Calculated properties

Formula, Space group, Case, Method, Remark, Result
ScAl₅N₆ (scandium aluminum nitride), "P3m1, no. 156", "+3% biaxial strain in the (0001) plane, other dimensions held", r²SCAN, -, "energy relative to the unstrained cell 27.58 meV/atom; mean in-plane stress, positive in tension 12.78 GPa"
Pt₂SSe, "P4̄m2, no. 115", -1% uniaxial strain along [110], r²SCAN, -, "energy relative to the unstrained cell 0.219 meV/atom; uniaxial stress, positive in tension -0.337 GPa"
Hg₂SeTe, "R3m, no. 160", +1.5% biaxial strain in the (11-20) plane, Stillinger-Weber (force field), -, "energy relative to the unstrained cell 2.985 meV/atom; mean in-plane stress, positive in tension 1.024 GPa"
KNa₂Sb (potassium sodium antimonide), "Fm3̄m, no. 225", -1.6% biaxial strain in the (001) plane, PBEsol, -, "energy relative to the unstrained cell 1.877 meV/atom; mean in-plane stress, positive in tension -0.590 GPa"
orthorhombic magnesium silicon nitride, -, +2.25% biaxial strain in the (100) plane, r2SCAN+D4, -, "energy relative to the unstrained cell 12.13 meV/atom; mean in-plane stress, positive in tension 8.050 GPa"
K₂NaH₂F, "Cm, no. 8", -1.2% biaxial strain in the (001) plane, PET-MAD-S 1.6 (machine-learned potential), -, "energy relative to the unstrained cell 0.854 meV/atom; mean in-plane stress, positive in tension -0.627 GPa"
Ba₂Pd₂SiGe₅, "Amm2, no. 38", +3.6% shear strain between [010] and [100], optB88-vdW, doubtful, energy relative to the unstrained cell 1.872 meV/atom
Cs₅AgCl₄ (cesium silver chloride), "I4/mmm, no. 139", +0.8% uniaxial strain along [001], PBEsol+D3(BJ), -, "energy relative to the unstrained cell 0.241 meV/atom; uniaxial stress, positive in tension 0.294 GPa"